{"compound": "Al1 Ba2 Nb1 O6", "space_group": "Fm3̄m", "system": "under an applied pressure of 6 GPa", "method": "DFT (r2SCAN)", "remark": "without LO-TO splitting", "ω_max(Γ) [1/cm]": 795}
{"compound": "Na2HfCl4Br2", "space_group": "I4/m", "method": "r2SCAN+D3(BJ)-ATM", "remark": "without LO-TO splitting", "ω_max(Γ) [1/cm]": 311}